DFT results

We ran r2SCAN meta-GGA on a missing O atom neighboring a H interstitial defect (v_O–H_i) in α-quartz SiO2 (No. 154) (net charge -1 e) (remark: such values missed their lab check) and found that its O 1s XPS binding energy shift from the pristine host (initial-state approximation, one atom 2.2 Å away from the defect center) is -1.66 eV, its O 1s XPS binding energy shift from the pristine host (initial-state approximation, one atom 2.3 Å away from the defect center) is -1.62 eV, its initial-state O 1s BE shift vs. pristine bulk (one atom at 2.7 Å from the defect center, lower-valued of 2 distinct environments there) is -2.06 eV, its O 1s BE(defective) − BE(pristine), initial state only, single atom, higher-valued of 2 kinds of site at 2.7 Å from the defect centre is -1.04 eV, its O 1s XPS binding energy shift from the pristine host (initial-state approximation, one atom 3.0 Å away from the defect center) is -0.97 eV and its initial-state chemical shift of the O 1s binding energy with respect to the defect-free host, averaged over 2 atoms located 3.1 Å from the center of the defect is -0.70 eV.
When an In-on-Al substitution (InAl) in alpha-Al2O3 (No. 167) (net charge 0 e) is calculated with r2SCAN meta-GGA (remark: such values missed their lab check), the initial-state chemical shift of the O 1s binding energy with respect to the defect-free host, averaged over 3 atoms located 2.0 Å from the center of the defect is 0.15 eV, the initial-state chemical shift of the O 1s binding energy with respect to the defect-free host, averaged over 3 atoms located 2.2 Å from the center of the defect is -0.08 eV, the initial-state chemical shift of the O 1s binding energy with respect to the defect-free host, averaged over 3 atoms located 3.2 Å from the center of the defect is 0.06 eV, the initial-state chemical shift of the O 1s binding energy with respect to the defect-free host, averaged over 3 atoms located 4.2 Å from the center of the defect is -0.12 eV and the initial-state chemical shift of the O 1s binding energy with respect to the defect-free host, averaged over 2 atoms located 5.0 Å from the center of the defect is 0.11 eV.
We ran r2SCAN meta-GGA on a W-on-In substitution neighboring a missing In atom (WIn–VIn) in bixbyite In2O3 (No. 206) (0 charge state, at the In site coordinated by 6 O (2.18 Å) and the one coordinated by 6 O (2.13–2.23 Å)) (remark: such values missed their lab check) and found that its O 1s XPS binding energy shift from the pristine host (initial-state approximation, one atom 3.1 Å away from the defect center) is -0.82 eV, its O 1s XPS binding energy shift from the pristine host (initial-state approximation, one atom 3.5 Å away from the defect center) is 0.74 eV and its initial-state chemical shift of the O 1s binding energy with respect to the defect-free host, averaged over 2 atoms located 3.9 Å from the center of the defect is -1.12 eV.
We ran r2SCAN meta-GGA on an Al-on-Hf substitution neighboring a C-on-O substitution (AlHf–CO) in ordered Hf0.5Zr0.5O2 (No. 7) (polar orthorhombic polymorph, (001) planes occupied alternately by hafnium and zirconium, defect of net charge +3 at the oxygen position 2.04 to 2.13 Å from 2 Hf and 2.17 Å from 1 Zr) (remark: such values missed their lab check) and found that its O 1s XPS binding energy shift from the pristine host (initial-state approximation, one atom 3.0 Å away from the defect center) is 0.55 eV, its O 1s XPS binding energy shift from the pristine host (initial-state approximation, one atom 3.4 Å away from the defect center) is 0.48 eV, its initial-state chemical shift of the O 1s binding energy with respect to the defect-free host, averaged over 2 atoms located 3.7 Å from the center of the defect is 0.54 eV, its O 1s XPS binding energy shift from the pristine host (initial-state approximation, one atom 3.8 Å away from the defect center) is 0.76 eV, its O 1s XPS binding energy shift from the pristine host (initial-state approximation, one atom 3.9 Å away from the defect center) is 0.39 eV and its O 1s XPS binding energy shift from the pristine host (initial-state approximation, one atom 5.2 Å away from the defect center) is 0.59 eV.
We ran r2SCAN meta-GGA on a Zr-on-Ga substitution (ZrGa) in InGaZnO4 (No. 10) (row-ordered Ga/Zn, charge state +1) (remark: such values missed their lab check) and found that its initial-state ΔE_B(O 1s) w.r.t. perfect crystal (avg. of 2 atoms at r = 2.0 Å from defect center, lower-valued of 2 site types at this r) is 0.45 eV, its average initial-state O 1s core-level shift (CLS, binding-energy scale) from pristine bulk for 2 atoms in the shell 2.0 Å from the defect center, higher in value of the shell's 2 environments is 0.52 eV and its O 1s XPS binding energy shift from the pristine host (initial-state approximation, one atom 2.2 Å away from the defect center) is 0.72 eV.
When a Si-on-Hf substitution neighboring a Sn-on-Hf substitution (SiHf–SnHf) in monoclinic HfO2 (No. 14) (net charge -2 e) is calculated with r2SCAN meta-GGA (remark: such values missed their lab check), the O 1s XPS binding energy shift from the pristine host (initial-state approximation, one atom 4.0 Å away from the defect center) is -0.72 eV and the O 1s XPS binding energy shift from the pristine host (initial-state approximation, one atom 4.1 Å away from the defect center) is -0.81 eV.